DFT results

ZrO2 (polar orthorhombic, No. 29) doped with La and Nb on 6.25% and 6.25% of the cation sites respectively, (001)-oriented film at +2% epitaxial strain, biaxial, one Zr28La2Nb2O64 special quasirandom structure, uniform switching through the t-phase by r2SCAN+rVV10 (remark: the tetragonal structure is no minimum here, so the path may pass by others) => mean travel of the anions relative to the cations 0.488 Å, effective charge of an anion over its travel -1.89 e
polar Pca2₁ ZrO2 with cation-site Al and anion-site H fractions of 3.12% and 1.56% respectively, stress-free, single Zr31AlO63H special quasirandom structure, collective polarization reversal through the Pbcm intermediate with oxygen crossing the cation planes by r2SCAN+rVV10 => mean travel of the anions relative to the cations 0.721 Å, effective charge of an anion over its travel -2.03 e
polar orthorhombic (Pca21) ZrO2 with Ti on 12.5% of the cation sites, (111) film at +2% biaxial strain, one quasi-random Zr28Ti4O64 cell, uniform polarization reversal with the polar and spacer layers swapping roles by r2SCAN+rVV10 (remark: the polar phase is strongly distorted) => mean travel of the anions relative to the cations 0.388 Å, effective charge of an anion over its travel -1.92 e
polar o-ZrO2 with 6.25% of the cations replaced by Ho and 1.56% of the O sites left vacant as compensation, stress-free, single Zr30Ho2O63 special quasirandom structure, collective polarization reversal through the Pbcm intermediate with oxygen crossing the cation planes by r2SCAN+rVV10 => mean travel of the anions relative to the cations 0.718 Å, effective charge of an anion over its travel -2.01 e
polar o-Hf0.5Zr0.5O2 with 6.25% of the cations replaced by Ca and 3.12% of the O sites left vacant as compensation, (001) thin film, in-plane biaxial strain -2%, one Hf15Zr15Ca2O62 quasirandom supercell, homogeneous ferroelectric switching along the polar/spacer layer-exchange path by r2SCAN+rVV10 => mean travel of the anions relative to the cations 0.530 Å, effective charge of an anion over its travel -2.06 e
polar o-Hf0.5Zr0.5O2 with 3.12% of the cations replaced by Ba and 1.56% of the O sites left vacant as compensation, (001) thin film, in-plane biaxial strain -2%, one Zr16Hf15BaO63 quasirandom supercell, homogeneous ferroelectric switching along the polar/spacer layer-exchange path by r2SCAN+rVV10 => mean travel of the anions relative to the cations 0.569 Å, effective charge of an anion over its travel -2.03 e
polar orthorhombic (Pca21) Hf0.5Zr0.5O2 with Ba on 6.25% of the cation sites and Nb on 12.5% of the cation sites, stress-free, one quasi-random Hf13Zr13Nb4Ba2O64 cell, uniform polarization reversal through the tetragonal structure by r2SCAN+rVV10 => mean travel of the anions relative to the cations 0.590 Å, effective charge of an anion over its travel -1.93 e
wurtzite-type GaN with strontium substituted on 8.33% and silicon on 8.33% of the cation sites, unstressed, one Ga40Sr4Si4N48 SQS, uniform polarity inversion across the flat-layer hexagonal state by r2SCAN+rVV10 => mean travel of the anions relative to the cations 1.294 Å, effective charge of an anion over its travel -2.97 e
wurtzite-type AlN with magnesium substituted on 16.7% and silicon on 16.7% of the cation sites, (0001) film, -3% biaxial strain, Al32Mg8Si8N48 SQS cell, homogeneous polarization switching via the h-BN-like structure by r2SCAN+rVV10 => mean travel of the anions relative to the cations 1.281 Å, effective charge of an anion over its travel -2.92 e
polar orthorhombic (Pca21) HfO2 with Y on 12.5% of the cation sites and compensating vacancies on 3.12% of the O sites, (001) film at 0% biaxial strain, one quasi-random Hf28Y4O62 cell, uniform polarization reversal with the polar and spacer layers swapping roles by r2SCAN+rVV10 => mean travel of the anions relative to the cations 0.473 Å, effective charge of an anion over its travel -1.97 e
ZrO2 (polar orthorhombic, No. 29) doped with Sc and V on 3.12% and 3.12% of the cation sites respectively, stress-free, single Zr30ScVO64 special quasirandom structure, collective polarization reversal through the Pbcm intermediate with oxygen crossing the cation planes by r2SCAN+rVV10 => mean travel of the anions relative to the cations 0.741 Å, effective charge of an anion over its travel -2.03 e
polar o-phase ZrO2 (Pca21, No. 29) with anion-site fractions of 3.12% N and 3.12% F, free of stress, Zr32O60N2F2 per cell, coherent 180° polarization switching through the tetragonal (t) phase by r2SCAN+rVV10 => mean travel of the anions relative to the cations 0.563 Å, effective charge of an anion over its travel -1.90 e
polar orthorhombic (Pca21) ZrO2 with Ce on 12.5% of the cation sites, (001) film at -2% biaxial strain, one quasi-random Zr28Ce4O64 cell, uniform polarization reversal with oxygen crossing the cation planes, through Pbcm by r2SCAN+rVV10 => mean travel of the anions relative to the cations 0.753 Å, effective charge of an anion over its travel -1.98 e
polar o-Hf0.5Zr0.5O2 with 6.25% of the cations replaced by Eu and 1.56% of the O sites left vacant as compensation, stress-free cell, one SQS of composition Hf15Zr15Eu2O63, uniform +P to -P reversal, polar ↔ spacer layers by r2SCAN+rVV10 => mean travel of the anions relative to the cations 0.531 Å, effective charge of an anion over its travel -1.96 e
polar orthorhombic (Pca21) Hf0.75Zr0.25O2 with Gd on 12.5% of the cation sites and compensating vacancies on 3.12% of the O sites, stress-free, one quasi-random Hf21Zr7Gd4O62 cell, uniform polarization reversal with oxygen crossing the cation planes, through Pbcm by r2SCAN+rVV10 => mean travel of the anions relative to the cations 0.760 Å, effective charge of an anion over its travel -2.01 e
polar orthorhombic (Pca21) HfO2 with Gd on 6.25% of the cation sites and compensating vacancies on 1.56% of the O sites, (111) film at -3% biaxial strain, one quasi-random Hf30Gd2O63 cell, uniform polarization reversal through the tetragonal structure by r2SCAN+rVV10 => mean travel of the anions relative to the cations 0.553 Å, effective charge of an anion over its travel -1.96 e